acac-covered Mo(110), 1.75 nm² cell, acac: acetylacetonate / rev-vdW-DF2 (remark: not checked against measurements; a forced packing, past saturation) / adsorbate formation energy, averaged over all adsorbates at 3.4/nm², with respect to CH$_{4}$(g), H$_{2}$O(g) and H$_{2}$(g) 2.92 eV / adsorbate formation energy, averaged over all adsorbates at 4.0/nm², with respect to CH$_{4}$(g), H$_{2}$O(g) and H$_{2}$(g) 3.45 eV / adsorbate formation energy, averaged over all adsorbates at 4.6/nm², with respect to CH$_{4}$(g), H$_{2}$O(g) and H$_{2}$(g) 3.96 eV
atomic C adlayer on Ru(10$\bar{1}$1), in-plane cell area 0.93 nm² / optB88-vdW//rev-vdW-DF2 (remark: the surface itself rearranges) / adlayer formation energy per adsorbate at 11.9/nm², with gaseous CH$_{4}$ and H$_{2}$ as reference states 1.68 eV / adlayer formation energy per adsorbate at 13.0/nm², with gaseous CH$_{4}$ and H$_{2}$ as reference states 1.70 eV / adlayer formation energy per adsorbate at 15.1/nm², with gaseous CH$_{4}$ and H$_{2}$ as reference states 1.79 eV
acetylacetonate adlayer on the Al/Rh-terminated RhAl(110) slab, 1.77 nm² cell, acac: acetylacetonate / rev-vdW-DF2 (remark: not checked against measurements; the surface itself rearranges; at best metastable in rev-vdW-DF2) / adsorbate formation energy, averaged over all adsorbates at 5.1/nm², with respect to CH$_{4}$(g), H$_{2}$O(g) and H$_{2}$(g) 4.94 eV
an adlayer of SiF on Si-terminated C54-TiSi2(111), 1.36 nm² cell / optB88-vdW//rev-vdW-DF2 (remark: not checked against measurements; lies above a mixture of thinner and denser layers in rev-vdW-DF2) / adsorbate formation energy, averaged over all adsorbates at 7.3/nm², with respect to HF(g), SiH$_{4}$(g) and H$_{2}$(g) -1.39 eV
atomic bromine overlayer on the molybdenum/nitrogen-terminated (001) facet of beta-phase Mo$_{2}$N, in-plane cell area 1.08 nm² / rev-vdW-DF2 (remark: not checked against measurements) / mean formation energy per adsorbate at 0.9 per nm², against Br$_{2}$(g) -2.74 eV / mean formation energy per adsorbate at 1.9 per nm², against Br$_{2}$(g) -2.73 eV / mean formation energy per adsorbate at 3.7 per nm², against Br$_{2}$(g) -2.67 eV / mean formation energy per adsorbate at 5.6 per nm², against Br$_{2}$(g) -2.63 eV / mean formation energy per adsorbate at 6.5 per nm², against Br$_{2}$(g) -2.45 eV / mean formation energy per adsorbate at 7.4 per nm², against Br$_{2}$(g) -2.27 eV
surface-bound CH$_{3}$O on the Si-terminated (112) plane of tetragonal-phase MoSi$_{2}$, in-plane cell area 1.24 nm² / RPBE//rev-vdW-DF2 (remark: not checked against measurements; the surface itself rearranges; at best metastable in rev-vdW-DF2; may be far too high, as forms that rebuild the surface were set aside) / adsorbate formation energy, averaged over all adsorbates at 12.1/nm², with respect to CH$_{4}$(g), H$_{2}$O(g) and H$_{2}$(g) 1.70 eV
adsorbed layer of Cl atoms on Si/Ti-terminated Ti$_{5}$Si$_{3}$(0001), in-plane cell area 1.44 nm² / rev-vdW-DF2 (remark: not checked against measurements; the surface itself rearranges; at best metastable in rev-vdW-DF2; the program warned about an electronic state; may be far too high, as forms that rebuild the surface were set aside) / mean formation energy per adsorbate at 12.5 per nm², against Cl$_{2}$(g) -1.81 eV
NH on Ni(111), in-plane cell area 0.85 nm² / optB88-vdW//rev-vdW-DF2 (remark: not checked against measurements) / adlayer formation energy per adsorbate at 1.2/nm², with gaseous NH$_{3}$ and H$_{2}$ as reference states -0.26 eV / adlayer formation energy per adsorbate at 4.7/nm², with gaseous NH$_{3}$ and H$_{2}$ as reference states -0.21 eV / adlayer formation energy per adsorbate at 7.1/nm², with gaseous NH$_{3}$ and H$_{2}$ as reference states -0.02 eV / adlayer formation energy per adsorbate at 9.4/nm², with gaseous NH$_{3}$ and H$_{2}$ as reference states 0.09 eV
SiH on Rh(111), in-plane cell area 1.01 nm² / r2SCAN+rVV10//rev-vdW-DF2 (remark: the slab's lower magnetic state isn't used) / adlayer formation energy per adsorbate at 15.9/nm², with gaseous SiH$_{4}$ and H$_{2}$ as reference states -1.05 eV
adsorbed layer of N atoms on Ni/Si-terminated NiSi(111), in-plane cell area 1.16 nm² / r2SCAN+rVV10//rev-vdW-DF2 (remark: not checked against measurements; the surface itself rearranges; at best metastable in rev-vdW-DF2; lies above a mixture of thinner and denser layers in rev-vdW-DF2; may be far too high, as forms that rebuild the surface were set aside) / mean formation energy per adsorbate at 13.0 per nm², against N$_{2}$(g) -0.64 eV
adlayer of TaCp on N-terminated ε-TaN(10-11), in-plane cell area 1.96 nm² / rev-vdW-DF2 (remark: not checked against measurements) / average formation energy per adsorbate with respect to solid Ta, CH$_{4}$ gas and H$_{2}$ gas, 0.5 adsorbates/nm² 3.91 eV / average formation energy per adsorbate with respect to solid Ta, CH$_{4}$ gas and H$_{2}$ gas, 1.0 adsorbates/nm² 3.88 eV / average formation energy per adsorbate with respect to solid Ta, CH$_{4}$ gas and H$_{2}$ gas, 1.5 adsorbates/nm² 3.92 eV / average formation energy per adsorbate with respect to solid Ta, CH$_{4}$ gas and H$_{2}$ gas, 2.0 adsorbates/nm² 3.88 eV / average formation energy per adsorbate with respect to solid Ta, CH$_{4}$ gas and H$_{2}$ gas, 2.6 adsorbates/nm² 3.93 eV / average formation energy per adsorbate with respect to solid Ta, CH$_{4}$ gas and H$_{2}$ gas, 3.1 adsorbates/nm² 3.94 eV
atomic F overlayer on Si-terminated RhSi(011) in the MnP structure, with axes b < a < c, in-plane cell area 1.58 nm² / optB88-vdW//rev-vdW-DF2 (remark: not checked against measurements; the surface itself rearranges; lies above a mixture of thinner and denser layers in rev-vdW-DF2) / mean formation energy per adsorbate at 7.6 per nm², against F$_{2}$(g) -3.86 eV
adsorbed NH on the Co/Si-terminated (110) surface of CoSi$_{2}$, in-plane cell area 1.21 nm² / r2SCAN+rVV10//rev-vdW-DF2 (remark: not checked against measurements; the surface itself rearranges; a structure isn't fully relaxed; may be far too high, as forms that rebuild the surface were set aside) / adlayer formation energy per adsorbate at 14.8/nm², with gaseous NH$_{3}$ and H$_{2}$ as reference states -0.20 eV
layer of adsorbed NH$_{2}$ on silicon-terminated Mo$_{3}$Si (110), in-plane cell area 1.35 nm² / r2SCAN+rVV10//rev-vdW-DF2 (remark: not checked against measurements) / adlayer formation energy per adsorbate at 0.7/nm², with gaseous NH$_{3}$ and H$_{2}$ as reference states -0.90 eV / adlayer formation energy per adsorbate at 3.0/nm², with gaseous NH$_{3}$ and H$_{2}$ as reference states -0.88 eV / adlayer formation energy per adsorbate at 4.4/nm², with gaseous NH$_{3}$ and H$_{2}$ as reference states -0.81 eV / adlayer formation energy per adsorbate at 5.9/nm², with gaseous NH$_{3}$ and H$_{2}$ as reference states -0.75 eV / adlayer formation energy per adsorbate at 8.9/nm², with gaseous NH$_{3}$ and H$_{2}$ as reference states -0.60 eV / adlayer formation energy per adsorbate at 10.3/nm², with gaseous NH$_{3}$ and H$_{2}$ as reference states -0.49 eV
atomic P adlayer on Ir(111), in-plane cell area 1.03 nm² / RPBE//rev-vdW-DF2 / adlayer formation energy per adsorbate at 1.0/nm², with gaseous PH$_{3}$ and H$_{2}$ as reference states -1.91 eV / adlayer formation energy per adsorbate at 3.9/nm², with gaseous PH$_{3}$ and H$_{2}$ as reference states -1.83 eV / adlayer formation energy per adsorbate at 5.8/nm², with gaseous PH$_{3}$ and H$_{2}$ as reference states -1.67 eV / adlayer formation energy per adsorbate at 7.8/nm², with gaseous PH$_{3}$ and H$_{2}$ as reference states -1.47 eV / adlayer formation energy per adsorbate at 9.7/nm², with gaseous PH$_{3}$ and H$_{2}$ as reference states -1.21 eV / adlayer formation energy per adsorbate at 11.6/nm², with gaseous PH$_{3}$ and H$_{2}$ as reference states -0.91 eV
adlayer of iPr-amd on Al/Ni-terminated NiAl(110), 1.64 nm² cell, iPr-amd: N,N'-diisopropylacetamidinate / rev-vdW-DF2 (remark: not checked against measurements) / adsorbate formation energy, averaged over all adsorbates at 0.6/nm², with respect to CH$_{4}$(g), NH$_{3}$(g) and H$_{2}$(g) 5.40 eV / adsorbate formation energy, averaged over all adsorbates at 1.2/nm², with respect to CH$_{4}$(g), NH$_{3}$(g) and H$_{2}$(g) 5.40 eV / adsorbate formation energy, averaged over all adsorbates at 1.8/nm², with respect to CH$_{4}$(g), NH$_{3}$(g) and H$_{2}$(g) 5.70 eV
layer of adsorbed SiF on Si-terminated HfSi(210) (lattice parameters b < c < a), in-plane cell area 1.07 nm² / r2SCAN+rVV10//rev-vdW-DF2 (remark: not checked against measurements) / adsorbate formation energy, averaged over all adsorbates at 15.0/nm², with respect to HF(g), SiH$_{4}$(g) and H$_{2}$(g) -1.03 eV
layer of adsorbed OH on aluminum-terminated Al$_{3}$Ti (110), in-plane cell area 1.4 nm² / rev-vdW-DF2 (remark: not checked against measurements; the surface itself rearranges) / adlayer formation energy per adsorbate at 10.7/nm², with gaseous H$_{2}$O and H$_{2}$ as reference states -1.44 eV / adlayer formation energy per adsorbate at 12.9/nm², with gaseous H$_{2}$O and H$_{2}$ as reference states -1.45 eV / adlayer formation energy per adsorbate at 15.0/nm², with gaseous H$_{2}$O and H$_{2}$ as reference states -1.38 eV
adlayer of Cp on Ni-terminated δ-Ni2Si(100) (axes b < a < c), in-plane cell area 1.05 nm² / RPBE//rev-vdW-DF2 (remark: not checked against measurements) / adlayer formation energy per adsorbate at 1.0/nm², with gaseous CH$_{4}$ and H$_{2}$ as reference states 6.08 eV / adlayer formation energy per adsorbate at 1.9/nm², with gaseous CH$_{4}$ and H$_{2}$ as reference states 6.14 eV / adlayer formation energy per adsorbate at 2.9/nm², with gaseous CH$_{4}$ and H$_{2}$ as reference states 6.68 eV / adlayer formation energy per adsorbate at 3.8/nm², with gaseous CH$_{4}$ and H$_{2}$ as reference states 7.02 eV
atomic P adlayer on Pt(111), in-plane cell area 1.29 nm² / optB88-vdW//rev-vdW-DF2 (remark: the surface itself rearranges; may be far too high, as forms that rebuild the surface were set aside) / adlayer formation energy per adsorbate at 14.8/nm², with gaseous PH$_{3}$ and H$_{2}$ as reference states -0.81 eV
adlayer of CoCp on Co/Si-terminated CoSi(100), in-plane cell area 1.17 nm² / optB88-vdW//rev-vdW-DF2 (remark: not checked against measurements; a forced packing, past saturation) / average formation energy per adsorbate with respect to solid Co, CH$_{4}$ gas and H$_{2}$ gas, 5.1 adsorbates/nm² 5.85 eV
Al(CH$_{3}$) on W(110), in-plane cell area 1.14 nm² / RPBE//rev-vdW-DF2 (remark: not checked against measurements) / average formation energy per adsorbate with respect to solid Al, CH$_{4}$ gas and H$_{2}$ gas, 0.9 adsorbates/nm² -0.53 eV / average formation energy per adsorbate with respect to solid Al, CH$_{4}$ gas and H$_{2}$ gas, 5.3 adsorbates/nm² -0.61 eV / average formation energy per adsorbate with respect to solid Al, CH$_{4}$ gas and H$_{2}$ gas, 7.0 adsorbates/nm² -0.55 eV / average formation energy per adsorbate with respect to solid Al, CH$_{4}$ gas and H$_{2}$ gas, 8.8 adsorbates/nm² -0.41 eV / average formation energy per adsorbate with respect to solid Al, CH$_{4}$ gas and H$_{2}$ gas, 10.5 adsorbates/nm² -0.13 eV
adsorbed Al(CH$_{3}$) on the Al-terminated (001) surface of θ-CuAl$_{2}$, in-plane cell area 1.46 nm² / optB88-vdW//rev-vdW-DF2 (remark: not checked against measurements; the surface itself rearranges) / average formation energy per adsorbate with respect to solid Al, CH$_{4}$ gas and H$_{2}$ gas, 5.5 adsorbates/nm² -0.16 eV / average formation energy per adsorbate with respect to solid Al, CH$_{4}$ gas and H$_{2}$ gas, 6.8 adsorbates/nm² -0.04 eV / average formation energy per adsorbate with respect to solid Al, CH$_{4}$ gas and H$_{2}$ gas, 8.2 adsorbates/nm² 0.10 eV / average formation energy per adsorbate with respect to solid Al, CH$_{4}$ gas and H$_{2}$ gas, 8.9 adsorbates/nm² 0.21 eV